At the rev-vdW-DF2 level, the band of the Ge-Si stretch of SiH bonded to Ge and two Si (mixed with the motion of the slab's own bonds; one mode per cell) at the reacting site after the step SiH2* → SiH* + H* (bridging neighbouring atoms of two dimers in one row (Si and Ge)) on otherwise clean Si(001)-(2×1) surface (2.4 nm² per periodic cell) (remark: the product may have lower forms) shows a d_avg of the bonds involved in the stretching mode of 2.440 Å.
According to DFT (PBEsol), the band of the symmetric Si-Cl stretch of Cl bonded to Si (mixed with the motion of the slab's own bonds; skeletal bend at Si bonded to three Cl and O; one mode per cell) at the reacting site after the step O-H* + Si(nPr)Cl3 → O-SiCl3* + C3H8 on α-cristobalite SiO2(101) surface with 4.9 single silanol groups per nm² (1.6 nm² per periodic cell) (remark: the product may have lower forms) has a d_avg of the bonds involved in the stretching mode of 2.031 Å.